At the G0W0@ωB97X-D3(BJ)//ωB97X-D3(BJ) level, gaseous ZrF(NMe2)2 (name: bis(dimethylamido)fluorozirconium) (remark: not checked against measurements) shows a binding energy of occupied level 19 (counted from the highest, with levels of like energy grouped) of 33.4 eV, a binding energy of occupied level 20 (counted from the highest, with levels of like energy grouped) of 35.3 eV, a binding energy of occupied level 21 (counted from the highest, with levels of like energy grouped) of 36.2 eV and a binding energy of occupied level 22 (counted from the highest, with levels of like energy grouped) of 37.3 eV.